Computed values

## Au2BaGe (space group I-4m2)
r²SCAN results
density of states at the Fermi level: 0.35 per eV per atom

## Ga3V13 (space group Amm2)
r²SCAN results
density of states at the Fermi level: 0.77 per eV per atom

## Co2La2Ca (space group Cmmm)
r²SCAN results
density of states at the Fermi level: 0.62 per eV per atom

## NbCo4In (space group F-43m)
r²SCAN results
density of states at the Fermi level: 0.96 per eV per atom

## Zn3Rh2Sr3 (space group Pnma)
r²SCAN results
density of states at the Fermi level: 0.51 per eV per atom

## Sn6InBa2 (space group P-3m1)
r²SCAN results
density of states at the Fermi level: 0.41 per eV per atom

## Ca4P (space group Pm-3m)
r²SCAN+rVV10 results
density of states at the Fermi level: 0.65 per eV per atom

## NpAg3S4 (space group P2/c)
r²SCAN results
density of states at the Fermi level: 0.43 per eV per atom